{"formula": "sodium rhodium cadmium boride (Na2Rh2Cd2B)", "sg": "I4/mmm", "xc": "r2SCAN", "crystal density [g/cc]": 5.90, "formation energy with respect to competing phases [meV/atom]": 62, "E_coh [eV atom⁻¹]": 3.23, "electronic DOS g(E_F) [per eV per atom]": 0.21}